Computed values

- Sr3P2As4Cl4 in P3m1: LDA calculated VBM–CBM gap 0.00 eV
- Hf3Ti3N4O6 in Cm, +1.2% (001) biaxial strain: r2SCAN calculated VBM–CBM gap 2.30 eV